Simulation summary

We ran DFT-r2SCAN on the (331) surface plane of LiYPtPb (F4̄3m) (remark: may be polar) and found that its surface energy is 0.96 J/m2.